Compound & Space group & Case & Functional & Remark & Result & measured \\
\hline
bixbyite In$_2$O$_3$ & - & C$_{\mathrm{O}}$-Sn$_{\mathrm{In}}$ & HSE & at or just beyond a band edge in HSE06 & (0/-) acceptor level above the valence band 2.67 eV; (0/-) acceptor level below the conduction band -0.07 eV & - \\
Bi10Mo3O24 & C2 & interstitial H & HSE & - & (+/0) donor level above the valence band 2.94 eV; (+/0) donor level below the conduction band 0.87 eV; (0/-) acceptor level above the valence band 3.29 eV; (0/-) acceptor level below the conduction band 0.52 eV & - \\
InAl2Sb3 & Cc & Sb vacancy, site 4a at 0.13 0.09 0.39 & r2SCAN+rVV10 with HSE06 band edges & - & (+/0) donor level above the valence band 0.45 eV; (+/0) donor level below the conduction band 1.17 eV; (0/-) acceptor level above the valence band 0.45 eV; (0/-) acceptor level below the conduction band 1.17 eV; (-/2-) double acceptor level above the valence band 1.21 eV; (-/2-) double acceptor level below the conduction band 0.41 eV & - \\
15R-SiC & - & point defect N$_{\mathrm{C}}$, 3a site at (0, 0, 0.58) & r2SCAN with HSE06 band edges & - & (+/0) donor level above the valence band 2.81 eV; (+/0) donor level below the conduction band 0.05 eV & SiC (15R, R3m): defect level below the conduction band = 0.064 eV (for N, donor), defect level below the conduction band = 0.1 eV (for N, donor, deeper level, cubic site) \\
pyrite-type SiN$_2$ & - & point defect O$_{\mathrm{N}}$ & HSE & - & (+/0) donor level above the valence band 1.85 eV; (+/0) donor level below the conduction band 4.89 eV; (0/-) acceptor level above the valence band 2.38 eV; (0/-) acceptor level below the conduction band 4.35 eV & - \\
w-BN & P6$_3$mc & point defect Si$_{\mathrm{N}}$ & DD-RSH-CAM & - & (0/-) acceptor level above the valence band 3.25 eV; (0/-) acceptor level below the conduction band 4.12 eV & - \\
wurtzite AlN & P63mc & Pt on Al's site & HSE & - & (-/2-) double acceptor level above the valence band 3.62 eV; (-/2-) double acceptor level below the conduction band 1.98 eV; (2-/3-) triple acceptor level above the valence band 4.33 eV; (2-/3-) triple acceptor level below the conduction band 1.27 eV & - \\
Ge$_7$Si$_{25}$ & P1 & point defect H$_{\mathrm{i}}$ & HSE & - & (+/-) transition level above the valence band 0.61 eV; (+/-) transition level below the conduction band 0.45 eV & - \\
CuBeGaSe3 & Cm & Si on Ga's site & r2SCAN with HSE06 band edges & further charges may be stable & (+/-) transition level above the valence band 1.29 eV; (+/-) transition level below the conduction band 0.50 eV & - \\
ZnInPS & R3m & point defect H$_{\mathrm{i}}$ & r2SCAN with HSE06 band edges & - & (+/-) transition level above the valence band 1.09 eV; (+/-) transition level below the conduction band 0.60 eV & - \\
BaSnS3 & Pnma & Al on Sn's site & r2SCAN+rVV10 with HSE06 band edges & - & (+/0) donor level above the valence band 0.46 eV; (+/0) donor level below the conduction band 1.23 eV; (0/-) acceptor level above the valence band 0.49 eV; (0/-) acceptor level below the conduction band 1.20 eV & - \\
CaH2P2O7 & C2/c & S on O's site, site 4e at 0 0.53 0.25 & r2SCAN with HSE06 band edges & further charges may be stable & (2+/+) double donor level above the valence band 0.44 eV; (2+/+) double donor level below the conduction band 7.26 eV; (+/0) donor level above the valence band 1.29 eV; (+/0) donor level below the conduction band 6.41 eV & - \\